Simulation summary

Task: estimate the PBE+D3 result for the (010) surface of Ga5As4Sb (space group Imm2) (10.2 Å film).
Answer: ionization energy 4.56 eV

Q: What does PBEsol give for the (100) face of Ga₂InPAs₂ (space group I-4m2, #119) (6.1-Å-thick slab)?
A: The ionization energy is 4.91 eV.

Q: What does PBEsol+D3(BJ) give for the (100) face of Ga₂AlAs₃ (space group Imm2, #44) (10.2-Å-thick slab)?
A: The ionization energy is 5.01 eV.

Task: estimate the PBE0@PBE result for the (110) surface of SrCO3 (space group Pnma) (8.4 Å film).
Answer: ionization energy 7.14 eV